Compound	Symmetry	System	Method	Remark	Result
wurtzite GaN	-	scandium–magnesium complex (ScGa–MgGa), charge -1, atom: Sc with 4 N at 2.03 to 2.07 Å, part of the defect	HSE06 ΔSCF on r²SCAN geometries	such values missed their lab check, which had only other elements	core-level Sc 2p binding-energy shift (relative to Sc on Ga's site at charge 0) -0.55 eV
monoclinic HfO2	P21/c	C on O's site next to Sc on Hf's site, charge +3, on the O site with 3 Hf at 2.04 to 2.14 Å, atom: Sc with 6 O at 2.00 to 2.31 Å and 1 C at 2.39 Å, part of the defect	HSE06 ΔSCF on r²SCAN geometries	such values missed their lab check, which had only other elements	core-level Sc 2p binding-energy shift (relative to Sc on Hf's site at charge -1) 1.21 eV
cubic Sc2O3	Ia-3	interstitial H next to interstitial H, charge 0, atom: Sc with 6 O at 2.10 to 2.18 Å and 2 H at 2.22 to 2.28 Å, 2.2 Å from the defect	r²SCAN ΔSCF	such values missed their lab check, which had only other elements	core-level Sc 2p binding-energy shift (relative to the same site in the perfect crystal) 0.17 eV; core-level Sc 2p binding-energy shift (relative to the mean over Sc's sites in the perfect crystal) 0.24 eV; initial-state part of the Sc 2p shift (relative to the same site in the perfect crystal) 0.25 eV; final-state (screening) part of the Sc 2p shift (relative to the same site in the perfect crystal) -0.08 eV